DFT results

An As atom (bonded to 1 H at 1.51 Å, 1 As at 2.44 Å, 1 Ga at 2.50 Å and 1 In at 2.71 Å; bonded to the added H; 1.4 Å into the In0.5Ga0.5As from the interface) at a regular As-As bond with added 2 H (charge +2; 1.1 Å into the In0.5Ga0.5As from the interface) in a stack of Al2O3 on the As-terminated In0.5Ga0.5As(001) surface was studied in r2SCAN ΔSCF on HSE06 geometries (remark: atoms' shifts narrowly missed their lab check; one small model of the interface; the alloy is an ordered stand-in; atoms move off their sites), where its As 3d core-level shift (CLS) from the mean binding energy inside the In0.5Ga0.5As in the absence of the defect equals 1.70 eV.

S_As–V_As in CuAu-I ordered InGaAs2 in P-4m2 (In and Ga in alternate (001) planes (the real alloy is mostly random), charge 0, atom: As with 2 Ga at 2.43 to 2.47 Å and 2 In at 2.62 to 2.63 Å, 4.1 Å from the defect) was studied in HSE06 ΔSCF on r2SCAN geometries (remark: such values missed their lab check; one k-point can split like atoms by about 0.3 eV), where its ΔEB(As 3d) relative to the perfect crystal equals -0.33 eV.

B on Ga's site next to Te on As's site in zinc-blende GaAs in F-43m (charge +1, atom: As with 1 B at 2.15 Å and 3 Ga at 2.49 to 2.50 Å, 2.1 Å from the defect) was studied in PBEsol ΔSCF on r2SCAN geometries (remark: such values missed their lab check; one k-point can split like atoms by about 0.3 eV), where its ΔEB(As 3d) relative to the perfect crystal equals 0.45 eV.